According to r²SCAN, the titanium ruthenium carbide Ti2Ru2C3 (C2/m, #12) has a mass density of 7.005 g/cc, a mean nearest-neighbor separation of 2.058 Å, an a-axis lattice constant of 10.04 Å, a cell length b of 3.105 Å, a c-axis length of 5.251 Å and a conventional unit-cell parameter β of 104.7 deg.
According to SOGGA, CuNiP (F-43m) has an elastic stiffness coefficient c44 of 71.88 GPa, a direction-averaged Drude plasma frequency of 7.403 eV, an orientationally averaged ρλ figure of merit of 6.198 10⁻¹⁶ Ω m², a VRH Poisson's ratio of 0.340, a longitudinal sound speed in the polycrystalline material of 6.151 km/s and an aggregate shear-wave velocity VS of 3.026 km/s.
At the DD-PBE0 level, ZnGa2SeSTe2 (P1) (-3% biaxial strain in the (100) plane, other dimensions held) shows a computed electronic band gap of 2.16 eV.
At the LDA level, PdAlSb (F-43m) (on the lattice of NiAlSb) shows a density of electronic states g(E) within roughly 0.2 eV on either side of the Fermi level of 0.243 states/eV per atom and a ⟨vF⟩ of 7.594 10⁵ m/s.
At the PET-MAD-S 1.6 (machine-learned potential) level, ordered LiIn0.5Al0.5Se0.5S1.5 (P1, #1) (under biaxial strain of -0.8% in the (001) plane) shows an energy difference ΔE with respect to the unstrained lattice of 0.400 meV per atom and an avg. in-plane stress (+ = tension) of -0.366 GPa.
According to LDA, NbAl (P63/mmc) has a density of electronic states g(E) within roughly 0.2 eV on either side of the Fermi level of 0.721 states/eV per atom and a ⟨vF⟩ of 4.695 10⁵ m/s.
At the r²SCAN level, ordered BaAu2Al0.5Ga0.5Ge (C222, #21) shows an Al–neighbour distance averaged over the 4 closest atoms of 2.594 Å.
At the PET-OMat-S (machine-learned potential) level, Hf2NbRu2Cu intermetallic (P4mm, #99) shows an elastic stiffness coefficient c44 of 76.41 GPa, a VRH Poisson's ratio of 0.319, a longitudinal sound speed in the polycrystalline material of 4.835 km/s, an aggregate shear-wave velocity VS of 2.494 km/s and a θD from elastic constants of 326.2 K.
At the MS1 level, Lu6SeS12 (R-3, #148) (remark: doubtful: it includes the strain energy of another functional's geometry) shows a formation energy per atom of -1.53 eV atom⁻¹.
At the r²SCAN level, YTiInAl intermetallic (P4mm, #99) (remark: not the ground state) shows a density of electronic states g(E) within roughly 0.2 eV on either side of the Fermi level of 0.468 states/eV per atom, a ⟨vF⟩ of 3.521 10⁵ m/s and a DOS spin polarization near EF of 5.42 %.
According to MACE-MPA-0 (machine-learned potential), SrCdCu4O6 (Pmm2) has a formation energy per atom of -1.14 eV atom⁻¹.
At the r²SCAN level, chalcopyrite Ga0.5Al0.5P shows a lowest optical phonon frequency at Γ (imaginary shown as negative) of 120.7 cm^-1, a mean κ_lat (T = 300 K) of 44.82 W m⁻¹ K⁻¹, a basal-plane (⊥ c) lattice thermal conductivity at T = 300 K of 44.69 W m⁻¹ K⁻¹, a lattice thermal conductivity κL along c at 300 K of 45.07 W m⁻¹ K⁻¹ and a directionally averaged lattice thermal conductivity at 300 K without isotope scattering of 45.72 W m⁻¹ K⁻¹.
According to CAM-B3LYP, HgCN2 (P21/c, #14) (under biaxial strain of -3% in the (010) plane) has a computed minimum vertical band gap of 6.166 eV.
According to GFN1-xTB (tight binding), Sn3Ge2Si (P3m1, #156) has a GH of 21.75 GPa, an E_Hill of 58.76 GPa, an elastic stiffness coefficient c11 of 99.28 GPa, an elastic stiffness coefficient c12 of 51.90 GPa, an elastic stiffness coefficient c13 of 47.19 GPa and an elastic stiffness coefficient c33 of 100.7 GPa.
At the PBEsol level, Ca2InO3F (P4/nmm) shows a lowest optical phonon frequency at Γ (imaginary shown as negative) of -157.6 cm^-1, a mean electronic dielectric constant ε∞ of 3.589, a static refractive index n(0) averaged over directions of 1.895 and a linear birefringence (e-ray index minus o-ray index) of -0.043.
According to AM05, Ba3P2O8 (R-3m, #166) ([1-100], [11-20] shear strain component = +4.5%) has an energy difference ΔE with respect to the unstrained lattice of 3.275 meV per atom and a tangential stress of 1.629 GPa.
At the LDA level, Sr2Ru4GaGeAs2 (Amm2, #38) shows a formation energy per atom of -0.55 eV atom⁻¹.
According to LDA, PbSe2 (I4/mcm) has a mean atomic volume of 25.5 Å3/atom.
At the revPBE0 level, AlB4P3As2 (R3m, #160) (under 1.5 GPa pressure) shows a mean atomic volume of 14.0 Å3/atom.
At the r²SCAN level, the rubidium yttrium indium iodide RbYIn2I6 (R3, #146) shows a formation energy per atom of -1.34 eV atom⁻¹.
At the MS2 level, VGaF6 (R-3) shows a net magnetization of 0.25 μB per atom.
At the SOGGA level, ordered Mg0.5Zn0.25Cd0.25Se (Cm, #8) (+3% biaxial strain in (010), no Poisson relaxation) shows an energy difference ΔE with respect to the unstrained lattice of 15.78 meV per atom and an avg. in-plane stress (+ = tension) of 3.242 GPa.
According to PBEsol, GaAl2P2Sb (I-4m2, #119) (remark: doubtful) has a mean electronic dielectric constant ε∞ of 10.96 and a static refractive index n(0) averaged over directions of 3.311.
At the HSE06 level, NbSiP (P4/nmm) shows a lowest optical phonon frequency at Γ (imaginary shown as negative) of 109.2 cm^-1.